Simulation summary

| Compound | Case | Functional | Remark | Height of W above the clean surface's top atoms [Å] | Displacement of W from the lattice site [Å] | Distance from W to the nearest Ti [Å] | Distance from W to the nearest N [Å] | Bader charge of W [e] | Largest displacement of a host atom [Å] |
|---|---|---|---|---|---|---|---|---|---|
| substitutional W replacing one N atom at a depth of 2.1 Å beneath the TiN(100) surface | W relaxes off the site | rev-vdW-DF2 | run without spin, though it may be magnetic; metastable, as a structure with a displaced host atom lies over 1 eV lower | -2.52 | 0.82 | 2.23 | 2.32 | -0.48 | 0.55 |